First-principles data

Task: estimate the r²SCAN+rVV10 result for In4PbBi3 (I4/mcm, tetragonal).
Answer: magnetization M 0.0 μ_B/atom

Task: estimate the rev-vdW-DF2 result for MoTeSe (P63mc).
Answer: magnetization M 0.0 μ_B/atom

Task: estimate the DFT-PBEsol result for L21 Fe2VAl.
Answer: magnetization M 0.0 μ_B/atom

Task: estimate the DFT-r2SCAN result for Nd2W2C3 (C2/m, monoclinic) (remark: 4f moments left out).
Answer: magnetization M 0.0 μ_B/atom